Calculated properties

DFT (r2SCAN) predicts that rhombohedral Zr3ScO in No. 166 has a lattice parameter a of 6.435 Å and a cell length c of 7.885 Å.
DFT (PBEsol) predicts that a (11-20) film of MgScIr2Ga2 (about 9 Å thick) has a lattice parameter a of 5.655 Å, a lattice parameter b of 7.527 Å, a nearest-neighbor distance averaged over all atoms of 2.572 Å and a separation of the outermost nuclei along the surface normal of 7.125 Å.
DFT (r2SCAN) predicts that Zn4SSe2Te in I-4 has a lattice parameter a of 5.713 Å and a cell length c of 11.39 Å.
DFT (r2SCAN) predicts that a Sb-for-N substitution (site 1 of 3) in hexagonal Nb4Ta2CN5 in No. 187 (1 in 20) has a lattice parameter a of 2.999 Å, a cell length c of 17.55 Å, a ⟨dNN⟩ (dopant site, 6-fold coordination) of 2.487 Å and a per-atom volume change ΔV/V0 of 4.184 %.
DFT (r2SCAN) predicts that GaAl3As2Sb2 in R3m has a lattice parameter a of 4.196 Å and a cell length c of 41.12 Å.
DFT (r2SCAN) gives Al substituting for Ga in Ga4NPAs2 in I-42m (1 in 16) a lattice parameter a of 5.330 Å, a cell length c of 10.54 Å, a mean distance between the dopant and the closest atom of 1.922 Å and a per-atom volume change ΔV/V0 of -0.113 %.
DFT (r2SCAN) predicts that hexagonal MoNb2N3 in No. 187 has a lattice parameter a of 2.949 Å and a cell length c of 16.65 Å.
hybrid DFT (HSE06) gives a P-for-S substitution in orthorhombic Al2BaS2Se2 in No. 66 (1 in 8) a lattice parameter a of 6.106 Å, a lattice parameter b of 11.37 Å, a cell length c of 11.20 Å, a ⟨dNN⟩ (dopant site, 2-fold coordination) of 2.356 Å and a per-atom volume change ΔV/V0 of 0.403 %.
DFT (r2SCAN) gives a Sb-for-Ge substitution (site 4 of 7) in tetragonal Ge13C in No. 119 (1 in 26) a lattice parameter a of 3.939 Å, a cell length c of 39.05 Å, a ⟨dNN⟩ (dopant site, 4-fold coordination) of 2.622 Å and a per-atom volume change ΔV/V0 of 2.504 %.
DFT (r2SCAN) gives Zr on a lattice site in cubic Au in No. 225 (1 in 27) a lattice parameter a of 4.136 Å, a ⟨dNN⟩ (dopant site, 12-fold coordination) of 2.906 Å and a per-atom volume change ΔV/V0 of 0.915 %.
DFT (PBEsol) gives a La-for-Am substitution in rhombohedral AmSb in No. 166 (1 in 14) a lattice parameter a of 4.389 Å, a cell length c of 10.91 Å, a ⟨dNN⟩ (dopant site, 6-fold coordination) of 3.189 Å and a per-atom volume change ΔV/V0 of 0.795 %.
DFT (PBEsol) predicts that monoclinic InBi3S6 in No. 11 has a lattice parameter a of 9.136 Å, a lattice parameter b of 3.950 Å, a cell length c of 13.10 Å, a D_calc of 6.564 g/cc, a nearest-neighbor distance averaged over all atoms of 2.599 Å and a conventional unit cell angle β of 91.70 deg.